DFT results

According to GGA-PBEsol, Co4Pd3Pt in I4/mmm has a K0 of 221 GPa.
At the r2SCAN meta-GGA level, hexagonal Ba2SrCl6 in P-62m, No. 189 shows a low-frequency dielectric constant of 9.6.
According to HSE06 hybrid DFT, hexagonal CaCu2Zn3 in P6/mmm, No. 191 has a density of states N(E) averaged over approximately EF ± 0.2 eV of 0.358 states/eV per atom.
According to r2SCAN meta-GGA, monoclinic BaSr3Zn4In4 in Pm, No. 6 has a lowest zone-centre optic mode frequency (negative when imaginary) of 47.95 1/cm.
According to SevenNet-0+D3(BJ) (machine-learned potential), trigonal InGaP2 in P3m1, No. 156 (external pressure of 1.5 GPa) has a volume of 22.3 Å3/atom.
According to GGA-PBEsol, orthorhombic NiZnSi in Imma, No. 74 has a K0 of 139 GPa.
According to DFT-LDA, monoclinic MoGeO2 in C2/m, No. 12 has a K0 of 171 GPa.
At the SevenNet-0+D3(BJ) (machine-learned potential) level, rhombohedral LiK2BiCl6 in R3, No. 146 (remark: doubtful) shows a volume of 27.1 Å3/atom.
At the HSE06 hybrid DFT level, cubic TiPtSi in F-43m, No. 216 (biaxially strained by +2% in the (110) plane) shows a calculated Eg^dir of 2.355 eV.
At the GGA-PBEsol level, tetragonal SnGeTe2 in P4/mmm, No. 123 (remark: doubtful: the cell and its end members may not have kept one structure) shows a mixing enthalpy with respect to Fm-3m SnTe and Fm-3m GeTe of 29.16 meV atom⁻¹.
According to r2SCAN meta-GGA, monoclinic In6Se3S in Pm, No. 6 has a mean separation ⟨d⟩ between selenium and its 6 closest neighbors of 2.972 Å and a mean separation ⟨d⟩ between sulfur and its 6 closest neighbors of 2.905 Å.
At the WC level, NbZn2 in I4/mmm shows a density of states N(E) averaged over approximately EF ± 0.2 eV of 0.305 states/eV per atom and a ⟨vF⟩ of 6.595 10⁵ m/s.
According to SOGGA, CoPd3 in P4/mmm (+2% biaxial strain in the (001) plane, other dimensions held) (remark: without LO-TO splitting) has a highest optical phonon frequency at Γ of 237 1/cm.
According to Stillinger-Weber (force field), monoclinic Cd6SeS3Te2 in C2, No. 5 (applied [100]–[010] shear of +3.6%) (remark: without LO-TO splitting) has a highest optical phonon frequency at Γ of 366 1/cm.
At the CHGNet 0.3.0 (machine-learned potential) level, rhombohedral Cd3HgSb4As4 in R3m, No. 160 (biaxially strained by +3% in the (0001) plane) (remark: doubtful: it relaxed to a cell whose proportions differ from the given one's by over 8%) shows a lowest zone-centre optic mode frequency (negative when imaginary) of -37.83 1/cm.
According to r2SCAN meta-GGA, ZrVCu2Ge4 in P4mm has a formation energy from the elements of -0.29 eV/atom.